Simulation summary

compound, symmetry, theory, bulk modulus [GPa]
TaMoCo2, "Pmmm, orthorhombic", GGA-PBEsol, 261
Cd3Zn4O7, R3m, SevenNet-l3i5 (machine-learned potential), 113
TaCu5, "P4/mmm, tetragonal", HSE06 hybrid DFT, 140
ZrTiNbN3, "P3m1, trigonal", GGA-PBEsol, 296